r2SCAN+rVV10//rev-vdW-DF2 gives the reaction N2H4* → NH2NH* + H* on Ru(0001) (remark: the same calculation in rev-vdW-DF2 missed its lab check) an activation barrier from the adsorbed reactant of 0.93 eV and an energy of the transition state relative to the gas-phase reactant of -0.98 eV.
RPBE//rev-vdW-DF2 predicts that the reaction cyclo[CCCH(O)CHCHCH]* → cyclo[CCCCH(O)CHCH]* + H* on Mo(321) has an activation barrier from the adsorbed reactant of 1.05 eV.